DFT results

| formula | space group | system | theory | remark | result |
|---|---|---|---|---|---|
| t-Hf₀.₅Zr₀.₅O₂ (110) slab in vacuum (P42/nmc, 2 cation layers) | - | indexed on a 3.6 × 3.6 × 5.2 Å cell, Hf and Zr in alternate planes, with 2 H2O taken up on each face per 26 Å² cell | LDA on r2SCAN+rVV10 geometries | the same calculation in r2SCAN+rVV10 missed its lab check | surface formation energy (mean of both faces, relative to the crystal and free H2O at 0 K) -0.63 J m⁻² |
| amorphous InGaZnO₄ | - | O atom (bonded to 3 In and 1 Ga at 2.11 to 2.19 Å), defect-free, quenched sample 6 | DFT-r2SCAN | such values missed their lab check; a learned potential made the glass | ¹⁷O C_Q 1.46 MHz; quadrupole asymmetry parameter η 0.88 |
| atomic H adsorbed on TiN(111), with a full layer of O in the places of the next N | - | coverage 1.08 per nm² | RPA@PBEsol//r2SCAN+rVV10 | not checked against measurements; an idealized termination | adsorption energy (negative if bound) -2.53 eV |
| sinoite (disilicon dinitride oxide) | - | complex of the oxygen vacancy and the silicon vacancy (V_O–V_Si), charge -3, spin 1/2, about C1 symmetry, nucleus: O with 2 Si at 1.63 Å, 3.83 Å from the atom with the most spin | r2SCAN on HSE06 geometries | in a test radical the isotropic part was over 25% off the all-electron value | isotropic part of the ¹⁷O hyperfine tensor -5.67 MHz; axial component of the ¹⁷O hyperfine tensor, (A∥ − A_iso)/2 -0.46 MHz |
| adsorbed COH on Ru(0001) | - | - | rev-vdW-DF2 | - | net charge of the adsorbed species by Bader analysis -0.39 e; Δφ on adsorption at 1.02 nm² per adsorbate -0.25 eV; highest adsorbate normal-mode frequency (harmonic approximation) 3542 1/cm |
| polar o-phase (Pca21) HfO₂ (101) film with 8 layers of metal ions and vacuum on both sides | - | polar axis c, bare | r2SCAN+rVV10 | not checked against measurements; it may have no barrier to the lower form; only metastable | CN_eff (cation layer 7 from the polarization's positive face) 6.1; CN_eff (cation layer 8 from the polarization's positive face) 4.9 |
| Al_ads on Al-terminated D0_22-Al₃Hf(101) | - | ideal cut, lowest-energy termination | DFT-r2SCAN | not checked against measurements | Vineyard frequency prefactor, [010] crossing hop 130 THz; magnitude of the imaginary frequency at the saddle point, across [010] 2.5 THz |
| pair of neutral Br and I atoms in vacuum | - | lowest electronic state found, relative to the separate atoms | scalar-relativistic MP2 | not checked against measurements | interatomic potential at 2.2 Å -1.574 eV; interatomic potential at 2.4 Å -2.201 eV |
| titanium-doped ZrO₂ in the polar Pca2_1 phase, Ti on 6.25% of cation sites | - | clamped to the polar phase's (111) plane at -1% biaxial strain, in its own lowest orientation, one quasi-random Zr30Ti2O64 cell | DFT-PBEsol | not checked against measurements | shortest pseudocubic lattice parameter 5.009 angstrom; intermediate-length cell edge in the pseudocubic setting 5.036 angstrom; maximum pseudocubic lattice parameter 5.225 angstrom |
| the reaction CO2* → CO* + O* on Si-terminated Mo3Si(110) | - | - | harmonic transition-state theory on RPBE//rev-vdW-DF2 | - | log₁₀(k_−1/s⁻¹), reverse step, per site with θ = 1 for each reacting adsorbate, T = 300 °C 0.3; common logarithm of the reaction probability per molecule striking the surface from the gas at 300 °C -7.8 |
| amorphous oxide with a metal composition of In:Ga:Zn = 1:3:2 | - | O atom (neighbours Ga at 1.85 Å (which has 4 O), Zn at 2.10 Å (4 O), In at 2.11 Å (5 O)), defect-free, quenched sample 2, 1 eV broadening, energy scale calibrated to ZnO's measured peak | r2SCAN with half a core hole | not checked against measurements; a learned potential made the glass | O K-edge XAS peak cross-section (1st of 3 peaks) 1.20 Mb; cross section at the 2nd of 3 maxima in the O K-edge NEXAFS 0.77 Mb; O K-edge XANES peak cross-section (peak 3 of 3) 0.54 Mb |
| an extra Rh atom in amorphous HfSiO4 | - | charge +3, Fermi level at mid-gap, mean over cells' lowest sites | DD-PBE0 on r2SCAN geometries | not checked against measurements; a learned potential made the glass | solution energy relative to a free Rh atom -0.92 eV |
| gas-phase reaction Zr(NMe2)3(NSi2H6) → Zr(NMe2)3 + NSi2H6 | - | NSi2H6: disilylamido | a collision-limit estimate on PBE0-D3(BJ) | not checked against measurements | upper bound on log10(k∞/s⁻¹) at 200 °C -30.4; upper bound on log10(k∞/s⁻¹) at 300 °C -21.7; upper bound on log10(k∞/s⁻¹) at 400 °C -15.6 |
| AlN (wurtzite), Zn content 4.17% and Si content 4.17% of cation sites | - | stress-free, one quasi-random Al44Zn2Si2N48 cell | DFT-HSE06 | the same calculation in r2SCAN+rVV10 missed its lab check | k_t² 6.4 % |
| AlH(CH₃)(ads) → AlH(ads) + CH₃(ads) on mixed-terminated (Al/Co) CoAl(110) | - | - | rev-vdW-DF2 | this method missed its lab check | forward activation barrier from the adsorbed reactant 1.64 eV |
| Si(100)-(2×1) with two H atoms per dimer, one at each end | - | C atom (in CH3Zn; bonded to 3 H and Zn) of reacted ZnMe2 (split into CH3Zn (on Si) and CH3 (on Si)), coverage 0.85 per nm² | r2SCAN+rVV10 | other products may be lower | C–H bond length 1.09 angstrom; C–Zn bond length 1.93 angstrom; vertical distance above the highest heavy atom of the adsorbate-free surface 4.2 angstrom |
| pair of neutral As and Cd atoms in vacuum | - | lowest electronic state found, head-on collision, by centre-of-mass energy | scalar-relativistic Hartree-Fock | not checked against measurements | closest-approach distance at 1000 eV 0.645 angstrom; closest-approach distance at 3000 eV 0.4625 angstrom |
| single Mo adatom on 1 ML pseudomorphic Zn/Cu(100) | - | - | RPBE | not checked against measurements; the adatom is metastable, as it's lower once it enters or rearranges the surface; the adatom is partly embedded, or the surface buckles under it; the added element's arrangement is assumed | surface migration energy by the hopping mechanism, easiest direction 0.387 eV |
| clean GaN(10-10) | - | reaction Mg (adatom) + Ga (top layer) → Mg (top layer) + Ga (adatom) (an adatom's exchange into the top layer), 1.32 nm² cell | r2SCAN+rVV10 | not checked against measurements | Ea 0.67 eV; reverse activation energy 1.64 eV |
| gas-phase reaction CH3CH(CH3)NHCCH → CH3CHCH2 + CHCNH2 | - | - | r2SCAN+rVV10//PBE0-D3(BJ) | the same calculation in ωB97M-V missed its lab check on main-group barriers | activation enthalpy at 298 K (one step) 248.0 kJ mol⁻¹ |
| a-Si₃N₄ slab terminated by NH₂ (4.3 nm⁻²) and NH (4.3 nm⁻²) | - | reaction Mo(CO)6 → MoC6O6(NH2)* (in which the surface's Si-N bond parts, with what it took from the surface in brackets) at a full inhibitor layer of pivalic acid (bound by tBuCOOH + NH2* → C5H9O2* + NH3; 3.4 per nm²), less one molecule per cell,, 1.16 nm² cell | HSE06-D3(BJ)//r2SCAN+rVV10 | not checked against measurements; its edge-sharing tetrahedra may be unusually reactive; one patch of a glass that a learned potential made; the slab has a lower form | transition-state level, with the zero of energy at the separated reactants 1.89 eV; ΔE‡ (from the adsorbed state) 2.55 eV; ΔETS, inhibited minus uninhibited surface, each at its best site 1.01 eV; reaction energy with the products still adsorbed, referenced to the separated reactants 0.56 eV |
| bare Rh(111) slab | - | intact adsorbed CF2, coverage 1.01 per nm² | r2SCAN on r2SCAN+rVV10 geometries | - | work function of the adsorbate-covered surface 5.39 eV |
| ordered PbZr₀.₅Ti₀.₅O₃ | R3m | tin on the zirconium site (Sn_Zr) | DD-RSH-CAM | this charge state isn't settled | shortest Sn–O separation, defect charge +4 1.97 angstrom; Δr(Sn) from the lattice site, q = +4 0.39 angstrom; shortest Sn–O separation, defect charge 0 2.02 angstrom; Δr(Sn) from the lattice site, q = 0 0.13 angstrom; shortest Sn–O separation, defect charge -2 2.11 angstrom; Δr(Sn) from the lattice site, q = -2 0.26 angstrom |
| *CH₃CH₂C(O)CHCHCCH + *O → *CH₃CHC(O)CHCHCCH + *OH on Mo(110) | - | - | RPBE//rev-vdW-DF2 | the barrier may be too low, as DFT didn't follow the whole path | activation barrier with respect to the separately adsorbed reactants 1.74 eV |